Cs3Li3P2 [R-3m]
functional: BLYP
cell volume per atom: 34.8 Å³/atom

titanium [P6/mmm, hexagonal], -1.2% [1-100] uniaxial strain
functional: rSCAN
Fermi-surface average of vF: 2.291 10⁵ m/s

Al3Ti6CN2 [Cm, monoclinic]
functional: BLYP
remark: doubtful: it includes the strain energy of another functional's geometry
E_mix (ref. Ti2AlN and Ti2AlC, both R3m): -7.721 meV per atom

Pb2SnSiO8 [P2/m, monoclinic]
functional: HSE06
computed energy band gap: 1.64 eV

Mg2Hg3Te5 [I-4m2]
functional: HSE06
computed min. direct gap: 1.046 eV

RuTaAs [F-43m, cubic], (111) biaxial strain, ε = -1.5%
functional: B3PW91
computed energy band gap: 1.71 eV

GaAlY [P-6m2, hexagonal]
functional: r2SCAN+D3(BJ)-ATM
basal-plane ρλ: 18.73 10⁻¹⁶ Ω m²
bulk resistivity × MFP, c direction: 12.04 10⁻¹⁶ Ω m²

D022 Ni3W
functional: RPA@PBEsol
remark: doubtful: it includes the strain energy of another functional's geometry
formation energy from the elements: -0.03 eV atom⁻¹